| Crystal | Space group | System | Method | Remark | Result |
|---|---|---|---|---|---|
| Pt2ZrS4Te2 | P3m1 | - | rVV10 | - | lowest q = 0 optical phonon frequency ν_opt (minus sign if imaginary) 24.78 1/cm |
| BaCuAs | P-6m2 | - | hybrid DFT (HSE06) | - | bulk modulus B0 54 GPa |
| Cu8PdPt | P4/m | on the lattice of Ir8PdPt | MACE-MPA-0 (machine-learned potential) | - | lowest q = 0 optical phonon frequency ν_opt (minus sign if imaginary) 75.07 1/cm |
| CuZn2AlSe4 | I-42m | - | DFT (r2SCAN) | - | calculated band gap Eg 1.47 eV |
| TiCoIrSn | I-4m2 | - | hybrid DFT (HSE06) | - | cell volume per atom 14.7 Å³/atom |
| Al3AsSb2 | P-4m2 | - | PET-OMAD-S (machine-learned potential) | - | cell volume per atom 26.9 Å³/atom |
| Al4N3P | P3m1 | - | hybrid DFT (HSE06) | without LO-TO splitting | top zone-centre optical mode 796 1/cm |
| Na2MgSiTe4 | I-42m | - | LDA (VWN) | - | calculated min. direct gap 0.723 eV |
| Li3AlGa2O6 | C2/m | - | hybrid DFT (HSE06) | - | calculated min. direct gap 6.764 eV |
| Cu3TaS4 | P-43m | - | revTPSS | - | ΔHf -0.38 eV per atom |
| LiAlTe2 | I-42d | - | optB88-vdW | - | calculated min. direct gap 2.474 eV |
| pseudocubic Si3P4 | P-43m | +0.75% biaxial strain in the (110) plane | DFT (LDA) | - | calculated band gap Eg 0.26 eV |